First-principles data

## adsorbed CH3C(CH2)(CH3)N on Mo(110) with preadsorbed Cl at 7.1 atoms/nm², 1.12 nm² cell
optB88-vdW//rev-vdW-DF2 results
remark: the same calculation in rev-vdW-DF2 missed its lab check on clean surfaces; the layer rearranges into a higher form than its reference, and a lower one may exist
formation energy relative to CH4(g), NH3(g) and H2(g): 2.72 eV
change in adsorbate binding energy from the clean surface (positive = weakened, negative = strengthened): 1.62 eV

## amorphous In-Ga-Zn oxide (In:Ga:Zn = 2:2:1), O atom (bonded to 1 In, 1 Ga and 2 Zn; 3.36 Å from the defect) at interstitial H (charge +1; as a hydroxyl; nearest metals Ga at 2.3 Å, Ga at 2.3 Å, Zn at 2.4 Å, Zn at 2.5 Å and In at 2.6 Å)
r2SCAN results
remark: not checked against measurements; a learned potential made the glass; includes a lasting rearrangement of the glass; without the cell's charged background, about 0.2 eV higher per unit of positive charge; with the core hole its sign may differ
initial-state O 1s core-level shift (CLS) from the mean O binding energy in the defect-free film: -0.09 eV
initial-state contribution to the O 1s binding energy shift, referenced to the same atom with no defect present: -0.12 eV

## a regular As-As bond near the interface of Al2O3 on As-terminated In0.5Ga0.5As(001), 1.2 Å into the In0.5Ga0.5As from interface 2, the lower As-terminated (001) face of In0.5Ga0.5As against Al2O3, total charge 0, reaction: As-As + H2O → As-OH + H-As
HSE06 results
remark: one path at one site in one model; an end point may not be fully relaxed; more than one step, with one saddle converged; not checked against measurements
transition-state energy, E_TS, with the bare neutral site and H2O in the gas phase as the energy zero: 0.70 eV

## elementary step CH3N* + * → CH2N* + H* on CoSi2(111) with Si termination
optB88-vdW//rev-vdW-DF2 results
remark: not checked against measurements
surface reaction energy ΔE, each adsorbate in its own cell: -0.11 eV

## amorphous HfO2 with 6.7 OH per nm², methoxo(methyl)bis(methylcyclopentadienyl)hafnium adsorbed on a full inhibitor layer of aniline (bound by aniline + OH* → C6H6N* + H2O; 4.2 per nm²), 1.19 nm² cell
transition-state theory on HSE06-D3(BJ)//r²SCAN+rVV10 results
remark: not checked against measurements; one patch of a glass that a learned potential made; with estimated vibrations
Arrhenius E_des for intact molecular desorption at 250 °C: 0.74 eV
log10 of the rate coefficient for molecular desorption in s⁻¹ at 150 °C: 9.9
log10 of the rate coefficient for molecular desorption in s⁻¹ at 250 °C: 11.6
log10 of the rate coefficient for molecular desorption in s⁻¹ at 350 °C: 12.7

## gas-phase ion-pair formation e⁻ + GaHMe → GaH⁺ + CH3⁻ + e⁻
r²SCAN-D4//ωB97X-D3(BJ) results
remark: not checked against measurements
thermodynamic energy threshold E_thr at 0 K: 9.98 eV

## α-alumina (R-3c, #167), interstitial cobalt atom, net spin 0 μB at charge +3 and 1 μB at charge +2, in a metastable form at charge +2
r2SCAN results
mass-weighted atomic displacement between the relaxed +3 and +2 charge states: 1.34 amu^½ Å
largest atomic displacement between the +3 and +2 charge states: 0.16 Å

## H-covered Si(001)-2×1, with one P atom just under the site, reaction Si3H8(g) + H* → SiH3* + Si2H6(g) (exchange with a surface group; the molecule's Si atom gives one of its own H atoms to the leaving group, and takes the surface's) at a surface Si atom, 2.36 nm² cell
transition-state theory on HSE06-D3(BJ)//r²SCAN+rVV10 results
remark: not checked against measurements; its electronic state is in doubt; other bonds change too
log10 of the number of barrier crossings per second per free site from the gas at 1 Torr, 400 °C: -6.3
log10 of the number of barrier crossings per second per free site from the gas at 1 Torr, 600 °C: -4.3
log10 of the number of barrier crossings per second per free site from the gas at 1 Torr, 800 °C: -3.0
log10 of the number of barrier crossings per second per free site from the gas at 1 Torr, 1000 °C: -2.0
log10(k/s⁻¹) from the adsorbed state at 400 °C: 1.2
log10(k/s⁻¹) from the adsorbed state at 600 °C: 4.1

## the second transition state in the aqueous cleavage of the Si-N bond of Si(NHSiH3)F2-NHSiH3 (a cluster model of silicon nitride) by HF with H3O⁺, 3 further explicit waters, etchant at 1 mol/L, its parts already together, associative path; at this point: H transfer
B3LYP-D4/C-PCM results
Si-N bond distance (bond to the leaving group): 1.793 Å
imag. freq. (abs. value): 832 cm^-1

## single P-for-Ni substitution 4.0 Å under the mixed Ni–Si termination of NiSi(111), axes b < a < c
r²SCAN+rVV10 on rescaled rev-vdW-DF2 geometries results
remark: the same calculation in rev-vdW-DF2 missed its lab check on pure metals
substitution energy ΔE_sub (P source: PH3 gas minus 3/2 H2, Ni sink: bulk ferromagnetic Ni): 2.59 eV

## gallium antimonide, indium incorporated on the gallium sublattice, neutral
PBEsol results
remark: the host's gap nearly or wholly closes in this functional
on-site IFC of In (isotropic): 7.7 eV/Å²

## clean (110) surface of tungsten, reaction [C4H7O]* + Mo(PhEt)2 → [C4H7O]Mo(PhEt)* + PhEt (Mo(PhEt)2 = bis(ethylbenzene)molybdenum) at a full inhibitor layer of butanal (bound by butanal → C4H7O* + ½ H2; 4.0 per nm²), less one molecule per cell,, 1.48 nm² cell
rev-vdW-DF2//r²SCAN+rVV10 results
remark: not checked against measurements
reaction energy between isolated reactants and isolated products: -0.76 eV

## amorphous Ga-Zn-O with Ga:Zn = 1:1, Ga atom (neighbours O at 1.86, 1.87, 1.87 and 1.88 Å; nearest metal Ga at 2.84 Å; 4.26 Å from the defect) at an O vacancy (charge +1; the missing O was bonded to 2 Ga and 2 Zn; nearest metals Zn at 1.9 Å, Ga at 2.0 Å, Ga at 2.5 Å, Zn at 2.6 Å and Zn at 3.1 Å)
HSE06 on r²SCAN geometries results
remark: a learned potential made the glass; this form is never the stable one in HSE06
site-projected s spin magnetisation (PAW sphere): 0.004 electrons
atomic p spin population (PAW sphere): 0.005 electrons
d contribution to the atomic spin moment inside the PAW sphere: 0.001 electrons

## pseudomorphic W overlayer on clean TiN(100), 2 monolayers
r²SCAN+rVV10 results
E_vac − E_F: 4.29 eV
d_min between first-ML atoms and substrate N: 2.11 Å
first-layer Bader charge per atom: 0.09 e
absolute Hirshfeld spin moment per atom of the top layer: 0.00 Bohr magnetons
d-band center of the topmost atomic layer (E_F = 0): 0.20 eV

## β-Si3N4(0001) with NH2 and NH coverages of 6.0 and 6.0 nm⁻², etch step (*N)2(*NH)Si(OCH3) + H2O(g) → (*N)2Si(OCH3)(OH)···*NH2 (H2O adding across the Si-N back bond (to *NH)), 1.50 nm² cell
transition-state theory on HSE06-D3(BJ)//r²SCAN+rVV10 with a ωB97M-V cluster correction results
remark: r2SCAN+rVV10 missed its lab check on barriers
decadic logarithm of the barrier-crossing frequency per vacant site in s⁻¹ from the gas at 1 Torr and 25 °C: -24.7
decadic logarithm of the barrier-crossing frequency per vacant site in s⁻¹ from the gas at 1 Torr and 250 °C: -13.5
decadic logarithm of the barrier-crossing frequency per vacant site in s⁻¹ from the gas at 1 Torr and 600 °C: -7.4
log10(k/s⁻¹) for barrier crossing from the adsorbed state at 25 °C: -21.5
log10(k/s⁻¹) for barrier crossing from the adsorbed state at 250 °C: -7.4
log10(k/s⁻¹) for barrier crossing from the adsorbed state at 600 °C: 0.1

## reaction Al(N(CH3)2)2(CH3)* → Al(N(CH3)2)(CH3)* + N(CH3)2* on Al-terminated γ-TiAl(110)
harmonic transition-state theory on rev-vdW-DF2 results
remark: this method missed its lab check on barriers
log₁₀ of the forward rate constant k_f (s⁻¹) at 200 °C: 5.4
log₁₀ of the forward rate constant k_f (s⁻¹) at 300 °C: 6.8
log₁₀ of the forward rate constant k_f (s⁻¹) at 400 °C: 7.8
common logarithm of the rate constant of the back reaction in s⁻¹ per site, at 300 °C and unit coverages: 6.1
log10 of the fraction of gas-phase collisions with the surface that lead to reaction at 300 °C: 0.0

## gas-phase dissociative ionization e⁻ + AsMe2(SMe) → AsMe(SMe) + CH3⁺ + 2 e⁻
ωB97M-V//ωB97X-D3(BJ) results
remark: not checked against measurements
thermodynamic energy threshold E_thr at 0 K: 12.31 eV

## amorphous In-Ga-O with In:Ga = 1:2, In atom (with a share of the trapped electrons; neighbours O at 2.06, 2.18, 2.21 and 2.35 Å; nearest metal In at 2.77 Å; 3.78 Å from the defect) at interstitial H (charge -1; as a hydroxyl; nearest metals Ga at 2.3 Å, Ga at 2.5 Å, In at 2.7 Å, Ga at 2.9 Å and In at 3.1 Å)
r²SCAN ΔSCF results
remark: not checked against measurements; a learned potential made the glass; metals trap two of the electrons, and in HSE06 such forms are almost never as stable as charge +1; without the cell's charged background, about 0.2 eV higher per unit of positive charge
In 3d core-level binding energy shift relative to the In average in the defect-free film: -0.33 eV

## amorphous In-Ga-O with In:Ga = 1:1, nearest metal to an H on metal at an O vacancy holding one H (charge -1; with two electrons trapped on metals)
LAK ΔSCF on r²SCAN geometries results
remark: not checked against measurements; a learned potential made the glass; without the cell's charged background, about 0.2 eV higher per unit of positive charge; some sites may ionize in a larger cell; most sites are probably less stable than at charge +1
ΔE_B(Ga 2p) relative to the Ga average in the defect-free film (mean of 7 sites where the atom is Ga): -0.10 eV
Ga 2p BE shift vs. the defect-free film's Ga mean (lowest of 7 Ga sites): -0.39 eV
Ga 2p core-level binding energy shift relative to the Ga average in the defect-free film (maximum over 7 sites where the atom is Ga): 0.14 eV

## InCl2⁻ formation by electron attachment to gas-phase InCl3 with loss of a neutral chlorine atom
r²SCAN-D4//ωB97X-D3(BJ) results
remark: not checked against measurements
thermodynamic energy threshold E_thr at 0 K: 0.40 eV

## melt-quenched amorphous InGaZnO4 (quench rate 270 K/ps), O atom (bonded to 2 In, 1 Ga and 1 Zn at 1.94 to 2.24 Å), defect-free, quenched sample 3
LAK on r²SCAN geometries results
remark: such values missed their lab check; a learned potential made the glass
¹⁷O quadrupolar coupling constant C_Q: -1.45 MHz

## methylated a-SiO2 (SiOCH model) with 2.8 Si-CH3 and 1.4 OH per nm², reaction [C2H3O2]* + MoCl5 → Cl* + [C2H3O2]MoCl4 at a full inhibitor layer of acetic acid (bound by AcOH + OH* → C2H3O2* + H2O; 0.7 per nm²), 1.45 nm² cell, gas at 10 Pa
transition-state theory on r²SCAN+rVV10 results
remark: not checked against measurements; from a constrained structure, not a true saddle; one patch of a glass that a learned potential made; the slab may have a lower form; with estimated vibrations
base-10 logarithm of the per-site net rate in s⁻¹ at 250 °C, assuming no competing reactions: -7.7
base-10 logarithm of the per-site net rate in s⁻¹ at 400 °C, assuming no competing reactions: -6.2
base-10 logarithm of the per-site net rate in s⁻¹ at 550 °C, assuming no competing reactions: -5.2

## Ru(0001), with a quarter layer of O in hcp hollows (2×2), band of the antisymmetric Ru-O stretch of O bonded to three Ru (8 modes per cell), 1.0 nm² cell
rev-vdW-DF2 results
mean bond distance of the stretching bonds: 2.010 Å

## pristine rhodium (111) substrate, Br atom (bonded to 3 Rh of the surface; one of 2 alike) of reacted Br2 (split into 2 × Br (on Rh)), coverage 1.01 per nm²
r²SCAN ΔSCF on r²SCAN+rVV10 geometries results
remark: not checked against measurements; other products may be lower
Br 3d5/2 binding energy plus the adsorbate-free surface's work function, minus the same level's binding energy for Br bonded to Br in gas-phase Br2: -3.30 eV
Br 3d5/2 core-level shift in the initial-state approximation (referenced to Br bonded to Br in gas-phase Br2, with the pre-adsorption work function added): 0.25 eV
screening contribution to the Br 3d5/2 binding energy shift vs. Br bonded to Br in gaseous Br2 (adsorbate-free surface work function added): -3.55 eV

## threefold-coordinated C atom with one dangling bond and three Si neighbours, near the interface between SiO2 and the polar (0001) and (000-1) faces of 4H-SiC (model no. 2), 0.8 Å into the 4H-SiC from interface 2, the C face, (000-1), of 4H-SiC against SiO2, total charge 0, reaction: C• + H2 → C-H + H
r2SCAN results
remark: one path at one site in one model; the same calculation in HSE06 missed its lab check
E_TS − E_IS: 0.81 eV
back-reaction barrier, E_b,rev: 0.61 eV
energy change of the reaction (products minus reactants): 0.20 eV

## a-InGaZnO (In:Ga:Zn = 2:3:1) with one O atom replaced by F, at an O site originally bonded to Ga at 1.84 Å, Ga at 1.87 Å, In at 2.07 Å, Fermi level at the conduction band minimum, against ½F2 and ½O2
HISS results
remark: a learned potential made the glass; not checked against measurements; one site in one model; includes a lasting rearrangement of the glass
E_form, charge state -1: 0.88 eV

## bare alpha-MoO3(010), ligand transfer O* + BF3 → O-BF2* + F*, which hands F to a top Mo atom (originally bonded to 6 O), 1.29 nm² cell
r²SCAN+rVV10 results
remark: a structure isn't fully relaxed; the slab may be too thin
r(F–Mo) for the newly formed bond, product: 1.90 Å
r(B–O) for the newly formed bond, product: 1.38 Å

## dissociative electron attachment to gas-phase CF3CH=CHF giving H⁻ + CF3CCHF, parent molecule: (E)-1,3,3,3-tetrafluoropropene
PBE0-D3(BJ)//ωB97X-D3(BJ) results
remark: not checked against measurements
thermodynamic energy threshold E_thr at 0 K: 4.24 eV

## wurtzite-structure GaN containing 8.33 at.% magnesium and 8.33 at.% tin relative to total cations, stress-free, one quasi-random Ga40Mg4Sn4N48 cell
r2SCAN results
remark: not checked against measurements
√(C_33^D/ρ): 7.76 km/s

## amorphous Ga-Zn oxide (Ga:Zn = 1:5), O atom (neighbours Zn at 1.92 Å (which has 4 O), Zn at 1.95 Å (4 O), Zn at 1.96 Å (4 O), Zn at 2.10 Å (3 O); 2.55 Å from the defect) at interstitial H (charge -1; as H on metal; nearest metals Zn at 1.7 Å, Zn at 2.0 Å, Zn at 2.2 Å, Zn at 3.0 Å and Ga at 3.2 Å)
r²SCAN ΔSCF results
remark: not checked against measurements; a learned potential made the glass; usually not the lowest form at this charge; without the cell's charged background, about 0.2 eV higher per unit of positive charge
O 1s core-level binding energy shift relative to the O average in the defect-free film: -0.50 eV

## aluminum nitride, hydrogen-hydrogen pair (H_i–H_i), in its lowest form at each charge
HSE06 results
remark: the pair may not be bound; not checked against measurements
lowest principal value of the elastic dipole tensor for q = +2, E_F = E_VBM (positive = expansive): 3.8 eV
middle principal elastic dipole moment at charge +2, Fermi level at VBM (sign convention: positive expands the crystal): 6.8 eV
largest principal value of the elastic dipole tensor in charge state +2 with the Fermi level at the VBM (positive for lattice expansion): 23.2 eV

## scandium trialuminide (Pm-3m, #221), silicon incorporated on the aluminum sublattice, rich limits set by the pure elements or spontaneous vacancies, ignoring other compounds
PBEsol on r²SCAN geometries results
remark: not checked against measurements
heat of solution of bulk silicon at the Al-rich limit: 0.17 eV
heat of solution of bulk silicon at the Sc-rich limit: -0.46 eV